glassy In2O3, In atom (bonded to 5 O; 3.71 Å from the defect) at an O vacancy (charge +2; the missing O was bonded to 3 In; nearest metals In at 2.5 Å, In at 2.7 Å, In at 2.8 Å, In at 2.9 Å and In at 3.6 Å) / HSE06 on r2SCAN geometries (remark: such values missed their lab check, which had only other elements; a learned potential made the glass) / indium-115 quadrupolar coupling C_Q: 238 MHz
one Mg atom on suspended single-layer 1T-ZrS2 with a closest-spaced pair of V_S, one per face / r2SCAN+rVV10 (remark: not checked against measurements; the empty opening is metastable) / ΔE‡ for passage through the sheet, relative to the landing site: 1.58 eV
amorphous oxide with a metal composition of In:Ga:Zn = 2:2:1, In atom (bonded to 5 O at 2.02 to 2.46 Å), defect-free quenched configuration #5 / r2SCAN with semicore states (remark: such values missed their lab check, which had only other elements; a learned potential made the glass; the sign means little, as η is near 1) / indium-115 quadrupolar coupling C_Q: -220 MHz
bare cubic TaN(100), distorted, C atom (in C3H5O2; bonded to 3 H and C) of reacted EtCOOH (split into C3H5O2 (on Ta) and H (on Ta)), coverage 0.65 per nm² / PBEsol ΔSCF on r2SCAN+rVV10 geometries (remark: its lab check passed, but had no case like this; the thin slab distorts; the surface is metastable, as it has a lower form; the slab is probably too thin, so it may be 0.4 eV off; other products may be lower; the hole is probably overscreened in this small cell; a charge-transfer final state, so the main line may lie higher) / C 1s core-electron binding energy (CEBE) from EF on a scale anchored to one measured line: 286.18 eV
β-Si3N4 (space group #176), point defect Sb_{N}, charge +1, spin 1/2, on the N site with 3 Si at a mean 1.74 Å, about Cs symmetry, nucleus: Si with 3 N at 1.72 to 1.77 Å and 1 Sb at 2.41 Å, 2.41 Å from the atom with the most spin, mean of 2 alike / HSE06 hybrid DFT (remark: this charge is never the stable one; the isotropic part lacks core polarization) / weakest principal silicon-29 hyperfine coupling: 4.81 MHz / ²⁹Si principal hyperfine coupling constant (intermediate in magnitude): 9.47 MHz / largest-magnitude principal value of the ²⁹Si hyperfine tensor: 10.6 MHz
glassy InGaZnO4, Zn atom (bonded to 3 O; 3.51 Å from the defect) at an O vacancy (charge 0; the missing O was bonded to 2 In and 1 Zn; nearest metals Zn at 1.7 Å, In at 1.8 Å, In at 2.2 Å, Zn at 2.7 Å and Zn at 3.1 Å) / HSE06 on r2SCAN geometries (remark: such values missed their lab check; a learned potential made the glass) / ⁶⁷Zn C_Q: 52.8 MHz
adsorbate-free monoclinic HfO2(-111), one impact of a neutral 25 eV Ne atom, incident along the normal, aimed at a point 0.1 Å from the highest Hf atom, on a line that passes 1.69 Å from O at the top and 0.10 Å from Hf 0.9 Å below the top, slab at 0 K / r2SCAN molecular dynamics (remark: one trajectory, not a mean) / maximum penetration depth of Ne below the topmost surface atom (negative if above it): -0.38 angstrom / minimum over time of the distance from the projectile to the nearest Hf atom: 1.31 angstrom / minimum over time of the distance from the projectile to the nearest O atom: 1.85 angstrom / max. recoil energy (target O atoms): 0.81 eV / max. recoil energy (target Hf atoms): 7.65 eV
the reaction SiCl2F2* → SiCl2F* + F* on Si-terminated MnP-type RhSi(011) (axes b < a < c) / optB88-vdW//rev-vdW-DF2 (remark: not checked against measurements) / ΔE_rxn (species adsorbed separately): -1.06 eV